{"compound": "Ca4NBiSe", "space_group": "Cmcm", "system": "Sn_Bi defect, 1 in 4", "method": "PBEsol", "remark": "doubtful", "net spin moment of the cell [μB]": 0.216, "largest spin moment on one atom [μB]": 0.061}
{"compound": "Fe2B2O5", "space_group": "P-1", "system": "V_O[0] defect (site 5 of 5), 36-atom cell", "method": "PBEsol", "mean outward shift of the defect site's first shell of neighbours [Å]": -0.338, "largest shift of a host atom [Å]": 0.490}
{"compound": "sillimanite (Al2SiO5)", "space_group": "Pnma", "system": "Cu_Al defect (6-fold site), 1 in 8", "method": "HSE06", "substitution energy [eV]": 7.65}
{"compound": "BaRhB", "space_group": "P4/nmm", "method": "r2SCAN-L", "density of states within about 0.2 eV of the Fermi level [states/eV per atom]": 0.548}
{"compound": "rhombohedral BaBiO3", "space_group": "R-3", "system": "Hf substituting for Ba, 1 in 8", "method": "HSE06", "computed widest gap near the Fermi level [eV]": 0.719, "computed gap between filled and empty levels [eV]": 0.000}
{"compound": "Au5InGe", "space_group": "P4/mmm", "method": "r2SCAN", "density of states within about 0.4 eV of the Fermi level [states/eV per atom]": 0.309}
{"compound": "W3Se5Te", "space_group": "Cm", "method": "PET-OMat-S+D3(BJ) (machine-learned potential)", "formation energy [eV per atom]": -0.47}
{"compound": "Ca4Al2N", "space_group": "I41/amd", "system": "(110)-oriented surface, 5.1 Å film", "method": "r2SCAN", "surface energy [J/m²]": 0.96}
{"compound": "Y5SbBi4", "space_group": "Immm", "method": "r2SCAN", "lattice constant a [Å]": 4.455, "lattice constant b [Å]": 6.300, "lattice constant c [Å]": 22.27}
{"compound": "FeGe5N6O3", "space_group": "P1", "system": "close pair", "method": "r2SCAN+rVV10", "remark": "doubtful: it includes the strain energy of another functional's geometry", "interaction energy of the pair (negative for attraction) [eV]": -0.656}
{"compound": "Pu2Pt", "space_group": "Pnma", "system": "(010) surface, 8.2 Å film", "method": "r2SCAN", "net magnetic moment [μB per atom]": 3.85}
{"compound": "Sr4Ni4Sn2SiGe5", "space_group": "Cm", "method": "HSE06", "density of states within about 0.4 eV of the Fermi level [states/eV per atom]": 0.363}
{"compound": "Ga2Te2S3", "space_group": "C2/m", "method": "LDA", "mean electron effective mass [electron masses]": 0.27}
{"compound": "PdAg8", "space_group": "I4/mmm", "method": "PET-MAD-S 1.6 (machine-learned potential)", "formation energy [eV per atom]": -0.03}
{"compound": "Sn3Ge2Si", "space_group": "Cm", "method": "PET-OMAD-S (machine-learned potential)", "volume [Å³ per atom]": 27.9}
{"compound": "HfPdSi", "space_group": "P21/m", "system": "(010)-oriented surface, 7.8 Å film", "method": "rev-vdW-DF2", "work function [eV]": 4.60}
{"compound": "CdZnSeTe", "space_group": "I212121", "system": "neutral Zn-on-Cd antisite (site 2 of 2), 32-atom cell", "method": "r2SCAN", "computed widest gap near the Fermi level [eV]": 1.249, "computed gap between filled and empty levels [eV]": 1.249}
{"compound": "D03 Ta3W", "method": "HSE06", "computed band gap [eV]": 0.00}
{"compound": "YFe4Sn6", "space_group": "I-42m", "system": "(001)-oriented surface, 4.7 Å film", "method": "PBEsol", "net magnetic moment [μB per atom]": 0.90}
{"compound": "ScPtIn2", "space_group": "I4/mmm", "method": "SevenNet-0 (machine-learned potential)", "remark": "doubtful: it relaxed to a cell whose proportions differ from the given one's by over 8%", "lowest optical phonon at the zone centre (negative if imaginary) [cm⁻¹]": 27.30}
{"compound": "CaP", "space_group": "P-62m", "system": "Pb_P defect (site 1 of 2), 1 in 18", "method": "r2SCAN+rVV10", "substitution energy [eV]": 2.61}
{"compound": "NbCoCuIn", "space_group": "F-43m", "system": "(110)-oriented surface, 10.8 Å film", "method": "HISS+SOC", "remark": "doubtful: it includes the strain energy of another functional's geometry", "surface energy [J/m²]": 1.95}
{"compound": "Ba2RuO2Se2", "space_group": "C2/m", "system": "(010) surface, 10.0 Å film", "method": "r2SCAN", "ionization potential [eV]": 2.85}
{"compound": "Ti6RuFe", "system": "(100) film, about 11 Å thick ({110} on the underlying tetragonal axes), with Ni for the outermost Fe", "method": "r2SCAN", "work function [eV]": 4.17}